formula, space group, case, method, remark, result
InGa₂AlSb₄, P4̄m2, -, r2SCAN, -, calculated maximum gap around the Fermi energy 0.450 eV; calculated energy gap between occupied and unoccupied states 0.450 eV
CdHg₅S₂Te₄, P3m1, "Sb-on-Te substitution (site 3 of 4), substituted fraction x = 1/12", PBEsol, -, ΔE_sub 0.83 eV
IrCo₆Ni₅, Cmmm, -, r2SCAN, -, lattice constant a 3.564 angstrom; cell length b 10.28 angstrom; c-axis length 7.234 angstrom
Cu₃SbS₄, P4̄3m, -, LDA, -, density of states N(E) averaged over approximately EF ± 0.4 eV 0.377 states/eV per atom
Pb₃Sn₂Se₂Te₃(100) surface, C2/m, 6.4 Å thick layer, r2SCAN, -, surface formation energy 0.40 J/m²
Zr₄RhGa(100) surface, I422, 16.6 Å thick layer, LDA, -, vacuum work function 3.12 eV
RbSrSb(100) surface, P4/nmm, 8.4 Å thick layer, HSEsol, -, calculated minimum direct band gap 1.126 eV
BaCoTe2O8, C2/m, "(100) surface, 8.4 Å film", HSE06, -, largest local spin magnetic moment μ_spin 2.014 μB
ilmenite nickel titanium oxide(112̄0) surface, R3̄, 10.0 Å thick layer, LDA+U, not the ground state; doubtful: it includes the strain energy of another functional's geometry, surface formation energy 1.72 J/m²
In₄GaPAs₄, Cm, -, r²SCAN+SOC, -, E_f -0.40 eV per atom
CuS₂C₂O₆F₆, P1̄, "two-dimensional crystal, 2 monolayers", MACE-MPA-0+D3(BJ) (machine-learned potential), -, energy of cleavage 0.12 J/m²
LaTeSe2O, P4/nmm, -, r2SCAN, -, lattice constant a 4.144 angstrom; c-axis length 13.94 angstrom; ρ 6.112 g/cc; average nearest-neighbor distance 2.568 angstrom; shortest nearest-neighbor distance 2.403 angstrom